Simulation summary

RPBE gives LuN (space group Fm-3m) an enthalpy of formation of -1.81 eV/atom. When LuN (Fm-3m) is measured, the formation enthalpy is -72.2 kcal/mol (NaCl type).

PET-OMat-S (machine-learned potential) predicts that a tetragonal YNbPd(110) slab (space group I4mm, tetragonal) (thickness t = 9.1 Å) has a specific surface energy of 1.12 J m⁻².

DFT-PBEsol predicts that a neutral As vacancy (14-fold site) in YScTa2Ga4As4 (space group C222) (24-atom cell) has a mean outward NN displacement Δr around the defect of -0.051 Å and a maximum host-atom displacement Δr_max of 0.414 Å.

DFT-PBEsol gives monoclinic RhNi2Al3 (space group C2/m, monoclinic) a mean density of states in a window of roughly ±0.4 eV centred on EF of 0.461 states/eV per atom.

DFT-PBEsol gives monoclinic Sc2InCu3O6 (space group C2/m, monoclinic) a CBM effective mass of 0.73 m0.

DFT-PBEsol predicts that monoclinic ordered Mg0.125Zn0.125Cd0.75S0.375Se0.625 (space group Cm, monoclinic) has a computed Eg of 0.71 eV.

DFT-PBEsol gives the C_Ge defect in triclinic GeSi5 (space group P-1, triclinic) (1 in every 4 substituted) a substitution energy E_sub of 1.60 eV.

DFT-HSE06 predicts that S substituting for I (8-fold site) in Li4PbSe2I2 (space group P4/mmm) (25% S) has a computed largest gap near EF of 1.076 eV, a computed energy gap between occupied and unoccupied states of 0.000 eV, a cell spin magnetic moment of 1 μ_B and a maximum spin magnetic moment on a single atom of 0.134 μ_B.